{"compound": "Pt₆Si₅", "space_group": "P2₁/m", "system": "-2% uniaxial strain along [010]", "method": "PET-MAD-S 1.6 (machine-learned potential)", "V/N [Å^3/atom]": 15.3}
{"compound": "Ga2AlAs3", "space_group": "Imm2", "method": "MACE-MPA-0 (machine-learned potential)", "polycrystalline shear modulus in the Voigt-Reuss-Hill approximation [GPa]": 34.10, "VRH-averaged elastic modulus E [GPa]": 88.21}